{"formula": "Cl-covered m-HfO2(-111) (terminal: 2.3 nm⁻², bridging: 6.9 nm⁻²)", "case": "reaction Cl* + Hf(MeCp)2Me(OMe) → Me* + Hf(MeCp)2Cl(OMe) (Hf(MeCp)2Me(OMe) = methoxo(methyl)bis(methylcyclopentadienyl)hafnium), 1.31 nm² surface unit cell", "xc": "r2SCAN+rVV10", "remark": "includes the strain of a crowded layer", "length of the new C-Hf bond in the product [Å]": 2.25}